Simulation summary

r2SCAN+rVV10 run on polar orthorhombic (Pca21) Hf0.5Zr0.5O2 with Sm on 6.25% of the cation sites and compensating vacancies on 1.56% of the O sites, stress-free, one quasi-random Hf15Zr15Sm2O63 cell, uniform polarization reversal through the tetragonal structure (remark: this method missed its lab check; the tetragonal structure is distorted; real films switch at far lower fields) finished: E_c,int from the path's maximum slope, forward direction = 11.5 MV/cm, backward intrinsic coercive field (maximum-slope estimate from the switching path) = 7.5 MV/cm